Computed values

InGaZnO₄ (amorphous), In atom (bonded to 6 O at 2.12 to 2.59 Å), melt-quench model no. 7, without defects by r²SCAN (remark: such values missed their lab check, which had only other elements; a learned potential made the glass) → ¹¹⁵In quadrupole coupling C_Q (eQV_zz/h) -187 MHz, EFG tensor asymmetry 0.78